DFT results

| Compound | Space group | Method | Remark | Energy of mixing ΔE_mix (reference states: Ca2SnO4 and Ca2SnS4, both in space group Pbam) [meV atom⁻¹] |
|---|---|---|---|---|
| monoclinic Ca4O5S3Sn2 | #6 | r²SCAN | doubtful: the cell and its end members may not have kept one structure | 121.3 |